Simulation summary

When CuInSbSe4 (space group Imma) is calculated with PBEsol, the lowest ω_opt(Γ) (< 0 if imaginary) is 28.71 cm^-1.
When Ca2Au2Cd3 (space group C2/m) is calculated with PET-MAD-S 1.6 (machine-learned potential), the lowest ω_opt(Γ) (< 0 if imaginary) is 56.75 cm^-1.